Simulation summary

freestanding (011)-oriented HfO2 thin film 7 cation layers thick, cut from the ferroelectric orthorhombic Pca2_1 phase, uncapped clean surfaces, c-axis polar
functional: PBEsol on r2SCAN+rVV10 geometries
remark: not checked against measurements; includes the effect of the field from its faces' net charge; it may have no barrier to the lower form; only metastable
surface excess energy per unit area relative to the parent crystal, averaged over both sides: 1.784 J m-2
excess energy over the monoclinic bulk crystal (space group P21/c): 650.8 meV per cation